{"compound": "luzonite Ga3AlAs4", "space_group": "P-43m", "system": "Ag on Al's site, an ordered alloy", "method": "DFT-r2SCAN", "Q_Bader(Ag), q = -1 [e]": 0.08, "Q_Bader(Ag), q = -2 [e]": 0.04}